Calculated properties

According to r²SCAN, orthorhombic intermetallic Zr2RhPd [Amm2] has a plasma frequency of 4.12 eV, a rms Fermi velocity of 3.95 ×10⁵ m/s, a resistivity times mean free path of 12.2 ×10⁻¹⁶ Ω m², a lowest plasma frequency of 3.63 eV, a highest plasma frequency of 4.41 eV and a resistivity times mean free path along best axis of 11.1 ×10⁻¹⁶ Ω m².